PET-OMat-S (machine-learned potential) predicts that PbCdKCs (Ama2, orthorhombic) has a lowest q = 0 optical phonon frequency ν_opt (minus sign if imaginary) of 26.88 cm-1. SevenNet-0+D3(BJ) (machine-learned potential) gives C8H2Cl4O4 (C2/m) a lowest q = 0 optical phonon frequency ν_opt (minus sign if imaginary) of 29.18 cm-1. PBEsol predicts that SnPb4SeTe4 (I4/mmm, tetragonal) has a lowest q = 0 optical phonon frequency ν_opt (minus sign if imaginary) of -74.64 cm-1, an optical absorption threshold at 10 per micron of 1.028 eV, a reflectance at 589 nm of 70.00 %, a n(589 nm) of 4.974, an optical constant k at λ = 589 nm of 5.536 and a n(193 nm) of 1.363. BEEF-vdW predicts that CaMg6Lu (P-6m2) has a lowest q = 0 optical phonon frequency ν_opt (minus sign if imaginary) of 55.37 cm-1. PET-OMat-S (machine-learned potential) gives Ga3Zn5La2 (P-4m2, tetragonal) a lowest q = 0 optical phonon frequency ν_opt (minus sign if imaginary) of 49.85 cm-1. MACE-MPA-0 (machine-learned potential) gives SnCd4Se5 (I-4, tetragonal) a lowest q = 0 optical phonon frequency ν_opt (minus sign if imaginary) of 32.56 cm-1. SevenNet-l3i5 (machine-learned potential) gives RhCo2Fe (I-4m2, tetragonal) a lowest q = 0 optical phonon frequency ν_opt (minus sign if imaginary) of 73.52 cm-1. r2SCAN gives InBPAs (Pmn21) a lowest q = 0 optical phonon frequency ν_opt (minus sign if imaginary) of 61.78 cm-1. SevenNet-l3i5 (machine-learned potential) gives La2Mg3O6 (R3m, rhombohedral) a lowest q = 0 optical phonon frequency ν_opt (minus sign if imaginary) of 50.41 cm-1. r2SCAN predicts that Hf5Ta4 (P-3m1, trigonal) has a lowest q = 0 optical phonon frequency ν_opt (minus sign if imaginary) of 20.36 cm-1. MACE-MPA-0 (machine-learned potential) gives AgCoBa2N (P4/mmm, tetragonal) a lowest q = 0 optical phonon frequency ν_opt (minus sign if imaginary) of 40.98 cm-1. PET-OMat-S (machine-learned potential) gives CrLiNaO4 (I-4, tetragonal) a lowest q = 0 optical phonon frequency ν_opt (minus sign if imaginary) of 114.3 cm-1. PBEsol gives ZrTaCr2C4 (P2/m, monoclinic) (remark: not the ground state) a lowest q = 0 optical phonon frequency ν_opt (minus sign if imaginary) of -58.98 cm-1. PBEsol predicts that Ir6CrSc (P4/mmm, tetragonal) has a lowest q = 0 optical phonon frequency ν_opt (minus sign if imaginary) of 81.97 cm-1. CHGNet 0.3.0+D3(BJ) (machine-learned potential) predicts that C6H16ClN (P31c, trigonal) has a lowest q = 0 optical phonon frequency ν_opt (minus sign if imaginary) of 37.10 cm-1. PBEsol gives AlCuF4 (P-43m, cubic) a lowest q = 0 optical phonon frequency ν_opt (minus sign if imaginary) of 61.21 cm-1.